Calculated properties

Task: estimate the r²SCAN result for oxygen vacancy with incorporated fluorine near the interface between amorphous La2O3 and the amorphous SiO2 beneath it (a-La2O3 side of interface 1, d = 1.8 Å) (remark: one site in one model; the defect moves or rebonds away from this site; a lower structure may be missing; includes a wider rearrangement of the stack; not checked against measurements).
Answer: energy of reaction for passivation, atoms referenced to F2 molecules, Fermi energy at midgap of a-La2O3 (negative = exothermic) -4.77 eV and passivation energy relative to HF less 1/2 H2, E_F at midgap of amorphous La2O3 (negative if exothermic) -1.95 eV

Q: What does r2SCAN+rVV10 give for hexafluoroacetylacetone (enol) adsorbed on bare TiN(111), ending in Ti (molecularly adsorbed at 1.08 per nm²) (remark: the slab's magnetism is unchecked; the slab's magnetism is probably much exaggerated; at best metastable, as a reacted form is lower in r2SCAN+rVV10)?
A: The total Bader charge summed over the adsorbate atoms, net of nuclear charge is -2.38 e, the work function change upon adsorption is -0.17 eV and the absolute Hirshfeld spin moment of the adsorbate is 0.14 μB.

Q: What does HSE06 on r2SCAN geometries give for an O atom (bonded to 1 In and 2 Ga; 1.87 Å from the defect) at interstitial H (charge -1; as a hydroxyl; nearest metals Ga at 2.3 Å, Ga at 2.6 Å, In at 2.7 Å, Ga at 2.8 Å and Ga at 3.1 Å) in a-In-Ga-O (cation ratio In:Ga = 1:5) (remark: such values missed their lab check; a learned potential made the glass; metals trap two of the electrons, and in HSE06 such forms are almost never as stable as charge +1)?
A: The ¹⁷O QCC (C_Q) is 3.80 MHz.

Task: estimate the rev-vdW-DF2 result for the reaction CH2CN* → CHCN* + H* on Al/Cu-terminated η2-CuAl(001) (axes b < c < a).
Answer: C-H bond length in the transition state (breaking bond) 1.75 Å, magnitude of the imaginary frequency at the transition state in the rigid-slab approximation 858 cm-1, q_Bader(ads) at the TS -1.69 e and ZPE correction to E_a,fwd -0.19 eV

Task: estimate the PBEsol on HSE06 geometries result for F on the O site paired with F on the O site in orthorhombic HfO2 (space group Pca21, #29) (charge -1, spin 1/2, on the O site with 3 Hf at a mean 2.10 Å and the O site with 4 Hf at a mean 2.18 Å, about C1 symmetry, nucleus: F with 3 Hf at 2.12 to 2.30 Å, 1 F at 2.24 Å and 2 O at 2.32 to 2.43 Å, part of the defect, 3.28 Å from the atom with the most spin) (remark: this charge is never the stable one; the electron may be partly the host's own).
Answer: net spin within the atom's Voronoi cell 0.017 electrons

Q: What does PBEsol on r2SCAN geometries give for the recoil ejection of N from the surface of surface obtained by adding 6.1 N atoms per nm² to bare Cu(111) (0.66 nm² slab at 0 K, N launched along the outward normal from 0.16 Å below the top atom, 4 bonds to substrate Cu) (remark: the same calculation in r2SCAN missed its lab check on differences between elements' cohesive energies)?
A: The vertical dissociation energy for removing a neutral nitrogen atom at fixed geometry is 6.11 eV.

Q: What does rev-vdW-DF2 give for Hf(cyclo[CCHCHCHCH])Cl adsorbed on Hf/N-terminated HfN(100)?
A: The shortest Hf-N distance (adsorbate Hf, surface N) is 2.12 Å, the minimum Hf-Hf bond length between adsorbate and surface is 3.15 Å, the shortest C-Hf distance (adsorbate C, surface Hf) is 2.27 Å, the shortest Cl-Hf distance (adsorbate Cl, surface Hf) is 2.67 Å, the longest hafnium-carbon bond length in the adsorbate is 2.58 Å and the maximum C–C bond distance in the adsorbate is 1.45 Å.

Q: What does r2SCAN on r2SCAN+rVV10 geometries give for the reaction Si-O + HCl → Si-Cl + H-O of one molecule with one Si-O bond in normal-density SiO2 continuous random network generated by bond switching (breaking one 1.64 Å bond, chosen for its low saddle-point energy, between an attacked Si with 4 O ligands and a leaving O linking 2 Si at an angle of 113°) (remark: the same calculation in r2SCAN+rVV10 missed its lab check on reaction energies; the glass is a bond-switching model)?
A: The overall reaction energy from the free gas molecule and guest-free glass to the product (negative if downhill) is 0.61 eV.

Q: What does r2SCAN+rVV10 give for a shorted capacitor of wurtzite Ga0.67Sc0.33N (0001) between B-ended ZrB2(0001) electrodes (8 cation planes thick, ordered alloy with zigzag chains of the rarer cation, AlB2-type ZrB2 strained to fit the film, abrupt single-domain model, planes counted from the interface that the polarization points away from) (remark: not checked against measurements)?
A: The mean Bader charge per cation in cation plane 7 is 1.69 e and the mean Bader charge per cation in cation plane 8 is 1.58 e.

Q: What does r2SCAN + T-matrix and Boltzmann transport give for the Ta interstitial in zinc-blende GaAs (space group F-43m, #216) (1 × 10^20 defects per cm^3, each with charge +2 and 3 unpaired electrons, no phonon scattering by free carriers) (remark: this method missed its lab check on dopants that give free carriers; the defect's scattering is probably a little low; leaves out scattering by the defect's spin or reorientation)?
A: The LTC at 300 K with the defect modelled as massless and altering only the interatomic force constants is 26.4 W/(m·K).

Q: What does HSE give for B on Si's site next to Mg on Si's site in 4H-SiC (space group P63mc) (4H polytype, charge -1, spin 1, on the quasi-cubic site of Si and the quasi-cubic site of Si, about C1 symmetry, nucleus: C with 1 B at 1.67 Å, 2 Si at 1.88 to 1.89 Å and 1 Mg at 2.16 Å, with the most spin) (remark: the ground state is unsure)?
A: The carbon-13 contact hyperfine coupling is 29.4 MHz, the axial component b of the carbon-13 hyperfine tensor (A∥ = a + 2b) is 26.5 MHz, the net spin within the atom's Voronoi cell is 0.578 electrons, the s-projected spin magnetization within the atom's PAW sphere is 0.019 electrons and the net p-electron spin within the atom's projector augmented-wave sphere is 0.308 electrons.

Q: What does transition-state theory on PBEsol give for a lone Pd adatom at a step of V(110) whose edge runs along a close-packed row (remark: the same calculation in r2SCAN+rVV10 missed its lab check on barriers)?
A: The hop-over (roll-over) step-descent rate per path at 25 °C is 7e-08 s⁻¹, the hop-over (roll-over) step-descent rate per path at 100 °C is 0.00056 s⁻¹, the hop-over (roll-over) step-descent rate per path at 250 °C is 16 s⁻¹ and the hop-over (roll-over) step-descent rate per path at 400 °C is 4600 s⁻¹.

Q: What does HSE06 on r2SCAN geometries give for an O atom (bonded to 3 In and 1 Ga; 2.33 Å from the defect) at an O vacancy (charge +2; the missing O was bonded to 4 In; nearest metals In at 2.2 Å, In at 2.4 Å, In at 2.6 Å, Ga at 2.7 Å and In at 2.8 Å) in amorphous In-Ga-Zn oxide (In:Ga:Zn = 2:3:1) (remark: such values missed their lab check; a learned potential made the glass)?
A: The ¹⁷O QCC (C_Q) is 4.84 MHz.

Task: estimate the GGA-PBEsol result for polar orthorhombic (Pca21) HfO2 with Ba on 6.25% of the cation sites and W on 6.25% of the cation sites (stress-free, one quasi-random Hf28Ba2W2O64 cell, single domain, axis 1 the long one and 3 along the polarization as counted from fluorite) (remark: not checked against measurements).
Answer: C11 290 GPa, C22 346 GPa, C33 337 GPa, C23 127 GPa, C13 95 GPa and C12 122 GPa

Task: estimate the r2SCAN ΔSCF on r2SCAN+rVV10 geometries result for a Cl atom (bonded to Zr, and to Ge of the surface) of intact adsorbed ZrCl4 on clean Ge(100)-p(2×2) with buckled dimers (coverage 0.78 × 10¹⁴ cm⁻²) (remark: its lab check passed, but had no case like this).
Answer: Cl 2p3/2 binding energy (referenced to the vacuum level of the adsorbate-free surface, calibrated to one measured line) 204.01 eV

Task: estimate the LAK on r2SCAN geometries result for GaSb (F-43m) at a substitutional Hg doping level of 5.5×10²⁰ cm⁻³ (Ga-site dopant fraction x = 3.12%) (regular array of uncharged dopant atoms, r2SCAN+rVV10-optimized cell of the undoped host, spin-orbit effects omitted) (remark: not checked against measurements).
Answer: change in VBM energy due to doping, with the host atom cores as reference 0.129 eV, unfolded spectral weight of the valence band maximum 93 %, Hg character at the top of the valence band 2.8 %, ΔE_CBM (doped minus undoped, host cores aligned) 0.045 eV, fraction of spectral weight preserved at the conduction band edge 97 % and Hg contribution to the conduction band minimum 0.4 %

Q: What does r2SCAN+rVV10 give for Zn/Hf co-substituted Al0.75Sc0.25N in the layered hexagonal phase, kept flat, with cation-site fractions of 4.17% and 4.17%, respectively (0 GPa, Al32Sc12Hf2Zn2N48 quasirandom supercell, single configuration)?
A: The mean Bader charge on Al atoms is 2.51 e, the mean Bader charge on Hf atoms is 2.35 e, the mean Bader charge on Sc atoms is 1.88 e, the mean Bader charge on Zn atoms is 1.11 e and the mean Bader charge on N atoms is -2.29 e.

Q: What does harmonic transition-state theory on r2SCAN+rVV10//rev-vdW-DF2 give for the reaction Al(CH3)2Cl* → Al(CH3)2* + Cl* on Al-terminated θ-CuAl2(001) precovered with 2.2 dmap per nm² (1.83 nm² cell, dmap: 1-dimethylamino-2-propoxide) (remark: the same calculation in rev-vdW-DF2 missed its lab check on clean surfaces' barriers; the surface itself rearranges; getting through the layer probably has a higher barrier; may be too fast, as any rise to the separated fragments isn't counted)?
A: The log₁₀ of the forward rate constant k_f (s⁻¹) at 200 °C is 5.3, the log₁₀ of the forward rate constant k_f (s⁻¹) at 300 °C is 6.5, the log₁₀ of the forward rate constant k_f (s⁻¹) at 400 °C is 7.3 and the log10 of the reactive sticking probability at 300 °C, assuming no blocking by the layer is 0.0.

Task: estimate the LAK on r2SCAN geometries result for a Zn atom (bonded to 4 O; 2.55 Å from the defect) at interstitial H (charge +1; as a hydroxyl; nearest metals Zn at 2.2 Å, Ga at 2.5 Å, Zn at 2.5 Å, Zn at 2.9 Å and Ga at 3.0 Å) in a-Ga-Zn-O (cation ratio Ga:Zn = 1:2) (remark: such values missed their lab check; a learned potential made the glass).
Answer: ⁶⁷Zn C_Q 22.6 MHz

Q: What does r²SCAN give for wurtzite-structure AlN with 25% of its cation sites occupied by Fe (0 GPa, Al36Fe12N48 quasirandom supercell, single configuration) (remark: not checked against measurements; an electronic state is unsure)?
A: The cell length a is 3.144 Å and the cell length c is 5.031 Å.

Task: estimate the RPBE on r2SCAN geometries result for Au on Al's site in NbAl3 (space group I4/mmm) (the lowest of the inequivalent sites) (remark: not checked against measurements).
Answer: solution energy of Au relative to bulk Au and bulk Al 0.23 eV

Q: What does r2SCAN on HSE06 geometries give for N on the O site paired with Y on the Ge site in hexagonal GeO2 (charge 0, spin 1, about C1 symmetry, nucleus: Y with 5 O at 2.04 to 2.84 Å and 1 N at 2.56 Å, part of the defect, 2.56 Å from the atom with the most spin) (remark: the isotropic part lacks core polarization)?
A: The ⁸⁹Y isotropic hyperfine coupling constant is 1.37 MHz and the ⁸⁹Y dipolar hyperfine coupling constant T (A∥ = A_iso + 2T) is -0.18 MHz.

Q: What does r²SCAN give for a near-interface N dangling bond with mixed back bonds (two Si, one Ga) for Si3N4 on polar-oriented Al0.25Ga0.75N (1.4 Å into amorphous Si3N4 from interface 1 (metal-polar Al0.25Ga0.75N(0001)/Si3N4)) (remark: one site in one model; shallow levels aren't counted; the carrier is trapped on other atoms nearby)?
A: The preferred charge state in the p-type limit (Fermi level at the Al0.25Ga0.75N VBM) is 0.00 e and the stable charge state at the CBM of Al0.25Ga0.75N is -1 e.

Q: What does HSE06 ΔSCF give for a C atom (bonded to 4 Si at 1.86 to 1.90 Å; 3.2 Å from the defect's centre; 6.8 Å into the 4H-SiC from the other interface) at Si on C's site (charge 0; 6.8 Å into the 4H-SiC from the interface) in a stack of SiO2 on 4H-SiC(11-20) (remark: atoms' shifts narrowly missed their lab check; one small model of the interface)?
A: The E_B(C 1s, with defect) − E_B(C 1s, same atom without defect) is -0.04 eV.